{"formula": "SnSi2GeO8", "sg": "P-1, triclinic", "xc": "rigid-ion Morse (force field)", "polycrystalline transverse sound velocity [km/s]": 5.009, "Debye temperature from elastic constants [K]": 786.2}
{"formula": "Ru2Th", "sg": "I4_1/amd, tetragonal", "case": "Co substitutional on Ru, +1% biaxial strain in the (001) plane, 1/16 doping", "xc": "DFT-PBEsol", "substitution energy E_sub [eV]": 0.03}
{"formula": "WTaS4", "sg": "C2/m, monoclinic", "xc": "PBE+D3(BJ)", "ΔE_f [eV/atom]": -1.07}
{"formula": "Ga4Se3S", "sg": "P3m1, trigonal", "case": "Ge substitutional on Ga (site 1 of 4), substituted fraction x = 1/16", "xc": "DFT (LDA)", "remark": "doubtful: the moment doesn't fit the electron count, so bands are partly filled on this k-mesh", "calculated energy of the lowest unoccupied state relative to the highest occupied state [eV]": 0.000}